compound; symmetry; system; functional; remark; result
fluorinated α-Al2O3(0001), with 10.2 F per nm²; -; ligand transfer F* + Zn(C2H5)2 → C2H5* + ZnF(C2H5), which hands C2H5 to a top Al atom (originally bonded to 2 O and 2 F), 1.37 nm² cell; RPBE//r2SCAN+rVV10; "not checked against measurements; the starting site has a lower form"; "adsorption energy before reaction (negative if bound) 0.50 eV; reaction energy (from the separated reactants to the separated products) 0.57 eV; reaction energy (from the separated reactants to the adsorbed products, before desorption) 0.36 eV; desorption energy of the gaseous product 0.21 eV"
hydroxyl-covered anatase TiO2(001) with a terminal OH density of 4.7 × 10¹⁴ cm⁻²; -; C atom (bonded to H and 2 C) of intact adsorbed acetylacetone (enol), θ = 0.78 nm⁻²; r2SCAN on r2SCAN+rVV10 geometries; the real surface's full reconstruction is left out; "Bader charge of C (ground state) 0.13 e; Bader charge of C (with the core hole, counting its charge) -1.25 e; adsorbate's gain of Bader electrons with the core hole (which overstates the charge transfer) 0.11"
galena (lead sulfide); Fm-3m; interstitial N; HSE06 hybrid DFT; "a lower state may be missing; a charge may not be stable; this method missed its lab check"; highest stable charge 1 e
ZnMgSe2; P-4m2; Na-for-Mg substitution, alloy with ordered site occupancies; DD-RSH-CAM; -; "distance from the Na atom to its nearest neighbour, Se (charge +2) 2.71 Å; displacement of the Na atom from the lattice site (charge +2) 1.91 Å; distance from the Na atom to its nearest neighbour, Se (charge +1) 2.70 Å; displacement of the Na atom from the lattice site (charge +1) 1.92 Å"
gaseous Rh(NH2)2Cl; -; -; ωB97M-V//ωB97X-D3(BJ); -; energy of the triplet relative to the singlet 32.0 kJ/mol
SiH3Cl on the Si-terminated (10-12) surface of TaSi2 precovered with 7.9 Br/nm²; -; lateral cell area: 1.53 nm²; rev-vdW-DF2; "this method missed its lab check on clean surfaces; the surface itself rearranges; an adsorbed state may be short-lived; the layer has a lower arrangement that the search missed; may include a further rebuilding of the surface"; adsorption energy (negative if bound) -0.26 eV
BN; F-43m; Mg on B's site next to Mg on B's site, in its lowest form at each charge; HSE06 hybrid DFT; not checked against measurements; "transition level above the valence band top at a hydrostatic volume change of -1.5% (0/-1) 0.536 eV; transition level above the valence band top at a hydrostatic volume change of +1.5% (0/-1) 0.506 eV; transition level above the valence band top at -2% biaxial strain in the (001) plane in the most favourable orientation (0/-1) 0.458 eV; transition level above the valence band top at +2% biaxial strain in the (001) plane in the most favourable orientation (0/-1) 0.332 eV; transition level above the valence band top at -1% strain under uniaxial stress along [110] in the most favourable orientation (0/-1) 0.453 eV; transition level above the valence band top at +1% strain under uniaxial stress along [110] in the most favourable orientation (0/-1) 0.460 eV"
a free-standing (101) film of 6 cation layers cut from anatase (I41/amd) TiO2; -; 2×1 cell, bare, doped with 2 Sm for Ti and 1 O vacancy per 39 Å² cell, dopants in the outermost cation layer; PBEsol on r2SCAN+rVV10 geometries; not checked against measurements; "solution energy (taking up bixbyite Sm2O3 and giving off rutile TiO2) 0.614 eV per Sm; change on doping in the vacuum-level step (face near the dopants minus far face) -1.51 eV"
ferroelectric Pca2_1 HfO2(111) film sandwiched between Ru(0001) electrodes under short-circuit conditions; -; 6 cation planes thick, hcp Ru strained to fit the film, abrupt single-domain model, polarization counted from cubic fluorite, with 1/2 H added for each outermost cation at its top interface, polarized toward the top interface, at the interface that the polarization points toward; r2SCAN+rVV10; not checked against measurements; greatest height of the film's O beyond its outermost cations 0.85 Å
Mg3CdTe4; P-43m; Sb on Te's site, an ordered alloy; DD-RSH-CAM; this method missed its lab check on levels; "zero phonon line (electron capture at charge 0) 2.13 eV; relaxation energy (electron capture at charge 0) 0.45 eV; mean phonon energy (electron capture at charge 0) 25 meV; lower bound on the Huang Rhys factor (electron capture at charge 0) 18.3; classical barrier to nonradiative capture (electron capture at charge 0) 1.57 eV; emission peak if radiative (electron capture at charge 0) 1.68 eV"
amorphous In-Ga-Zn oxide (In:Ga:Zn = 1:4:1); -; "O atom (bonded to 1 In, 1 Ga and 1 Zn; 3.69 Å from the defect) at interstitial H (charge +1; as a hydroxyl; nearest metals Ga at 2.4 Å, In at 2.8 Å, Ga at 2.8 Å, Ga at 3.0 Å and In at 3.1 Å)"; HSE06 on r2SCAN geometries; "such values missed their lab check; a learned potential made the glass"; quadrupole coupling C_Q of ¹⁷O 6.11 MHz
bare Pt(111); -; ordered monolayer of the carboxylic acid C9H18O2 (R-COOH → RCOO* + ½ H2, R = octyl), 5 molecules per nm², 1 per cell; rev-vdW-DF2; not checked against measurements; "reaction energy per molecule (from the uncoated surface and the gas, negative if favourable) -0.83 eV; reaction energy per area (from the uncoated surface and the gas, negative if favourable) -4.2 eV/nm²; work function of the uncoated surface 5.99 eV"
reaction Mo(N(CH3)2)4* → Mo(CH3NCH2)(N(CH3)2)3* + H* on Mo(321) precovered with 3.0 N(CH3)2 per nm²; -; lateral cell area: 1.67 nm²; harmonic transition-state theory on RPBE//rev-vdW-DF2; may be too fast, as any rise to the separated fragments isn't counted; log10 of the reaction probability per collision from the gas (300 °C, if the layer doesn't block it) -40.9
(10-10)-oriented AlN whose outermost Al atoms each carry one NH2 and whose outermost N atoms each carry one H; -; "Al atom (in CH6AlN2; bonded to N and C, and to 2 N of the surface) of the adsorbed product of the step N-AlMe2* + N2H4 → N-AlMe(NHNH2)* + CH4 (earlier: AlMe3 monomer binds at N-H and loses Me as CH4), θ = 1.08 nm⁻²"; PBEsol ΔSCF on r2SCAN+rVV10 geometries; "its lab check passed, but had no case like this; its calibration, in a metal, may not carry over; the product may have lower forms"; core-level Al 2p3/2 binding energy (from the vacuum level of the adsorbate-free surface, calibrated to one measured line) 77.12 eV
Ru(EtCp)2 adsorbed on Ru(0001) precovered with 3.8 CO per nm²; -; 1.59 nm² cell; rev-vdW-DF2; this method missed its lab check on clean surfaces; "adsorption energy (negative if bound) -1.79 eV; change in adsorption energy from the clean surface (positive if weaker) -0.33 eV"
non-crystalline In-Ga oxide of metal composition In:Ga = 1:5; -; "Ga atom (bonded to 5 O; 3.79 Å from the defect) at an O vacancy holding one H (charge -1; as H on metal; the missing O was bonded to 3 Ga; nearest metals Ga at 1.9 Å, Ga at 2.1 Å, Ga at 2.2 Å, Ga at 3.2 Å and Ga at 3.3 Å)"; r2SCAN meta-GGA; "such values missed their lab check; a learned potential made the glass; metals trap two of the electrons, and in HSE06 such forms are almost never as stable as charge +1"; "quadrupole coupling C_Q of ⁷¹Ga 15.0 MHz; field-gradient asymmetry η 0.43"
aqueous cleavage of the Si-N bond of Si(SiH3)3-NHSiH3 (a cluster model of silicon-rich nitride) by HF with H3O⁺; -; 3 extra explicit H2O, [preassociated etchant] = 1 M, associative mechanism; PBE0-D3(BJ)/SMD//B3LYP-D4; "this method missed its lab check; no saddle was found, so a constrained structure stands in for it"; Gibbs energy of the second transition state relative to the separated reactants (Si-N breaks, 25 °C) 15.6 kJ/mol
hydroxylated α-cristobalite SiO2(101) (single silanols, 4.9 OH/nm²); -; "band of the umbrella of CH3 bonded to C (mixed with the C-C stretch of CH2 bonded to C and Ru; 4 modes per cell) at the reacting site after the step O-H* + Ru(EtCp)(dmpd) → O-Ru(dmpd)* + EtCpH (dmpd = 2,4-dimethylpentadienyl), A_cell = 1.6 nm²"; DFT (PBEsol); "such values missed their lab check in r2SCAN+rVV10; the product may have lower forms"; harmonic wavenumber (intensity-weighted mean) 1343 cm-1
AlTi2N; P6_3/mmc; Cl diffusing interstitially, fast-diffusion direction, parallel to the (001) plane; PBEsol + harmonic transition-state theory on rescaled r2SCAN geometries and vibrations; "not checked against measurements; one saddle of the network is mostly a move of host atoms, with an assumed prefactor; most of the impurity would be trapped at vacancies, so a measured diffusivity would be lower"; "log10 of the diffusivity in m²/s (100 °C) -24.0; log10 of the diffusivity in m²/s (400 °C) -16.0; log10 of the diffusivity in m²/s (800 °C) -12.3; activation energy of diffusion (Arrhenius slope at 400 °C) 1.32 eV; log10 of the diffusion prefactor D0 in m²/s (400 °C) -6.2"
non-crystalline In-Zn oxide of metal composition In:Zn = 1:5; -; "Zn atom (neighbours O at 1.94, 1.96, 1.96 and 2.11 Å; nearest metal Zn at 2.72 Å; 2.5 Å from the defect) at an O vacancy (charge +2; the missing O was bonded to 4 Zn; nearest metals Zn at 2.1 Å, Zn at 2.4 Å, Zn at 2.5 Å, Zn at 3.1 Å and Zn at 3.2 Å)"; HSE06 ΔSCF on r2SCAN geometries; "not checked against measurements; a learned potential made the glass; includes a lasting rearrangement of the glass; without the cell's charged background, about 0.2 eV higher per unit of positive charge"; core-level Zn 2p binding-energy shift (relative to its element's mean in the defect-free film) 0.35 eV
HfC (hafnium carbide); Fm-3m; bound B–vacancy pair, with the vacancy on the Hf site,, B with 4 C neighbours, host C displaced off lattice sites, vacancy formation included, B from B2H6 releasing H2, removed Hf referenced to the pure element; RPBE on rescaled r2SCAN geometries; not checked against measurements; "solution energy (without zero-point energy) 6.55 eV; solution energy (with zero-point energy from r2SCAN) 6.22 eV"
formation of AlH(CH3)* and CH3* from AlH(CH3)2* on the Al/Sc-terminated (111) facet of Al3Sc already carrying 10.3 Sc adatoms per nm²; -; lateral cell area: 1.16 nm²; r2SCAN+rVV10//rev-vdW-DF2; "the same calculation in rev-vdW-DF2 missed its lab check on clean surfaces' barriers; the program warned about an electronic state; further bonds break past the saddle"; energy of the transition state relative to the gas-phase reactant -2.63 eV
Ni3Si; Pm-3m; V migration by the interstitial mechanism; r2SCAN meta-GGA; -; "Bader charge of V (at the transition state) 0.91 e; magnetic moment of V (at the transition state) 0.65 μB; relaxation volume (at the transition state) 23.7 Å³; shortest V-Ni distance (at the transition state) 2.02 Å; shortest V-Si distance (at the transition state) 2.33 Å"
α-quartz germanium dioxide; -; vacancy-Hf pair (Vac_Ge–Hf_Ge), lowest-energy configuration for each charge state; HSE06 hybrid DFT; "the supercell may bias an open shell's anisotropy; depends on the cell's size; not checked against measurements"; "change in formation energy at a hydrostatic volume change of -1.5% (charge -1, Fermi level at the valence band top) 6 meV; change in formation energy at a hydrostatic volume change of +1.5% (charge -1, Fermi level at the valence band top) -9 meV; change in formation energy at -2% biaxial strain in the (001) plane (charge -1, Fermi level at the valence band top) 75 meV; change in formation energy at +2% biaxial strain in the (001) plane (charge -1, Fermi level at the valence band top) -87 meV; change in formation energy at -1% strain under uniaxial stress along [100] in the most favourable orientation (charge -1, Fermi level at the valence band top) -83 meV; change in formation energy at +1% strain under uniaxial stress along [100] in the most favourable orientation (charge -1, Fermi level at the valence band top) -121 meV"